| compound | symmetry | system | method | remark | result |
|---|---|---|---|---|---|
| In$_{6}$GaAlN$_{8}$ (indium gallium aluminum nitride) | Cm | neutral v$_\text{In}$ (site 6 of 6), 32-atom cell | PBEsol | - | net spin moment of the cell 2.995 μB; largest spin moment on one atom 0.583 μB |
| TiO$_{2}$ (titanium dioxide) | P3$_{1}$21 | Cl$_\text{O}$, 1 in 18 | PBEsol | - | net spin moment of the cell 0.926 μB; largest spin moment on one atom 0.181 μB |
| K5PdO2Br | P4/mmm | neutral Br-on-Pd antisite, 36-atom cell | r²SCAN+rVV10 | - | net spin moment of the cell 1 μB; largest spin moment on one atom 0.008 μB |
| CuSiO3 | Pmma | Sn substituting for Si, 25% Sn | PBEsol+SOC | not the ground state | net spin moment of the cell 3.993 μB; largest spin moment on one atom 0.620 μB; largest orbital moment on one atom, in size 0.056 μB |
| karelianite (vanadium sesquioxide) | - | Pb$_\text{V}$, 1 in 16 | PBEsol | doubtful: two programs disagree under PBEsol | net spin moment of the cell 10.36 μB |
| KCaCl$_{3}$ (potassium calcium chloride) | Cmcm | Na$_\text{Ca}$, 1 in 6 | r2SCAN | - | net spin moment of the cell 0.999 μB; largest spin moment on one atom 0.159 μB |
| Hf2ZrSiC4 | P3m1 | B substituting for Si, 1 in 4 | r2SCAN | - | net spin moment of the cell 1 μB; largest spin moment on one atom 0.348 μB |
| NbVI$_{6}$ (niobium vanadium iodide) | P-31m | neutral H$_\text{i}$, 24-atom cell | r²SCAN+D3(BJ)-ATM | - | net spin moment of the cell 7 μB; largest spin moment on one atom 2.583 μB |
| Li$_{2}$PbGeCl$_{6}$ | R3 | neutral Ge$_\text{Li}$ (site 2 of 2), 40-atom cell | r²SCAN+rVV10 | - | net spin moment of the cell 1 μB; largest spin moment on one atom 0.102 μB |
| Ti$_{2}$VO$_{6}$ (titanium vanadium oxide) | P4$_{2}$/mnm | neutral Va$_\text{Ti}$, 36-atom cell | GAM | - | net spin moment of the cell 0.000 μB; largest spin moment on one atom 0.000 μB |
| Ga5N3P2 | R3m | Eu substituting for Ga (site 3 of 5), 1 in 15 | HSE06 | - | net spin moment of the cell 6.07 μB; largest spin moment on one atom 6.256 μB |
| metacinnabar (mercury sulfide) | - | Co$_\text{Hg}$, 1 in 16 | r²SCAN+rVV10 | - | net spin moment of the cell 2.926 μB; largest spin moment on one atom 2.364 μB |
| hexagonal mercuric oxide | - | Ir$_\text{Hg}$, 1 in 12 | r2SCAN | - | net spin moment of the cell 1.042 μB; largest spin moment on one atom 0.605 μB |
| MnSb4Se7 | C2/m | neutral Sb vacancy (7-fold site), 36-atom cell | HSE06 | not the ground state | net spin moment of the cell 12 μB; largest spin moment on one atom 4.468 μB |
| orthorhombic Ba2SiO4 | Pnma | B substituting for Si, 1 in 4 | LDA | - | net spin moment of the cell 1 μB; largest spin moment on one atom 0.286 μB |
| AuAsS$_{4}$ | P-1 | Ge$_\text{As}$, 16.7% Ge | LDA | doubtful | net spin moment of the cell 0.204 μB; largest spin moment on one atom 0.032 μB |
| MgCd$_{2}$Cl$_{6}$ (magnesium cadmium chloride) | - | neutral v$_\text{Cl}$ (next to 3 Cd) in a sheet, 27-atom cell | LDA | - | net spin moment of the cell 1 μB; largest spin moment on one atom 0.120 μB |
| Al2SiO5 | Pnnm | Bi substituting for Si, 1 in 4 | rVV10 | doubtful | net spin moment of the cell 0.500 μB; largest spin moment on one atom 0.095 μB |
| Y$_{2}$Cu$_{2}$Te (yttrium copper telluride) | P-6m2 | Mn$_\text{Cu}$ (site 2 of 2), 25% Mn | TASK | doubtful | net spin moment of the cell 3.373 μB |
| ScAl2N3 | P3m1 | neutral Al vacancy (site 1 of 4), 48-atom cell | r2SCAN | - | net spin moment of the cell 3 μB; largest spin moment on one atom 0.508 μB |
| Cd$_{5}$ZnS$_{6}$ (cadmium zinc sulfide) | R3 | neutral v$_\text{Cd}$ (site 3 of 3), 24-atom cell | GAM | doubtful: the moment doesn't fit the electron count, so bands are partly filled on this k-mesh | net spin moment of the cell 1.848 μB; largest spin moment on one atom 0.293 μB |
| Cs$_{2}$MnZnF$_{6}$ (cesium manganese zinc fluoride) | Fm-3m | Al$_\text{Zn}$, 1 in 4 | r²SCAN+rVV10 | doubtful: the moment doesn't fit the electron count, so bands are partly filled on this k-mesh | net spin moment of the cell 20.41 μB; largest spin moment on one atom 4.473 μB |
| CeZn$_{2}$Al$_{2}$ intermetallic | I4/mmm | Ag$_\text{Zn}$, 1 in 10 | r2SCAN | doubtful | net spin moment of the cell 3.467 μB |
| Gd3TaO7 | C2221 | Se substituting for O (site 3 of 5), 1 in 28 | r2SCAN | - | net spin moment of the cell 84 μB; largest spin moment on one atom 6.920 μB |